H2S on clean Pd(111), associative (non-dissociative) adsorption at 0.95 nm⁻² by rev-vdW-DF2 -> shortest S_ads–Pd_surf bond distance 2.32 Å